Computed values

[r²SCAN+rVV10] RbTlCdCl6 (space group P312): hole mass (in the ab plane) = 7.4 m_e
[r2SCAN] YIrGa (space group Pnma): states at the Fermi level = 0.54 per eV per atom
[r²SCAN+U] Cs3UCl8 (space group P63mc): sizes of spin moments (with spin-orbit coupling, U) = 0.99 μB, net spin moment (with spin-orbit coupling) = 0.91 μB per formula unit
[r2SCAN] Ba3Mg2Ag7 (space group R-3m): permittivity at 633 nm (ε1) = -14, permittivity at 633 nm (ε2) = 13
[r²SCAN+rVV10] RbTe3 (space group C2/m): states at Fermi level with spin-orbit coupling = 0.03 per eV per atom
[HSE06] ordered Ba0.75Ca0.25F2 (space group I4/mmm): calculated least direct gap = 8.73 eV, calculated band gap with spin-orbit coupling = 8.50 eV
[r²SCAN+rVV10] C6H12ClCuNO5 (space group Cc): volume = 8.5 Å³/atom
[r2SCAN] CaAu2Si (space group Cmcm): volume = 20.9 Å³/atom
[r²SCAN+rVV10] C7H7ClO4 (space group P-1): electron density of states mass = 7.5 m_e, effective density of conduction states at 300 K = 5.2e+20 per cm³, distance to the next conduction band = 0.14 eV, hole mass = 5.2 m_e, hole density of states mass = 6.2 m_e, effective density of valence states at 300 K = 3.9e+20 per cm³
[r2SCAN] Sr2Rh3Si (space group R-3m): unscreened plasma energy of free electrons = 4.12 eV, least unscreened plasma energy over polarisations = 3.81 eV, lowest plasmon = 9.18 eV, plasmonic quality −ε1/ε2 at 633 nm = 0.18, sunlight absorbed by an opaque piece = 42 %, daylight through a 10 nm film = 24 %
[r²SCAN+rVV10] RbNaWS4 (space group P21/m): cohesive energy with spin-orbit coupling = 4.23 eV/atom
[r2SCAN] Ca6Ag5 (space group Immm): volume = 27.1 Å³/atom
[r2SCAN] RhAuGe2 (space group R-3m): volume = 17.3 Å³/atom
[r²SCAN+U] La2MgMnO6 (space group C2/m): nearest neighbours (Mn–O) = 1.90 Å, nearest neighbours (Mg–O) = 2.03 Å, nearest neighbours (La–O) = 2.41 Å
[r2SCAN] ZrSn3 (space group Cmcm): shear modulus = 42.2 GPa, Young's modulus = 108 GPa, Poisson ratio = 0.27, density = 7.65 g/cm³, hydrostatic bulk modulus = 79.3 GPa, universal anisotropy index = 0.37
[r²SCAN+U shifted to the HSE06 gap] CuCrO2 (space group C2/m): refractive index at long wavelengths = 2.40, electronic permittivity = 5.75, refractive index at 589 nm = 2.53, birefringence at long wavelengths = 0.201, birefringence at 589 nm = 0.259, Abbe number = 14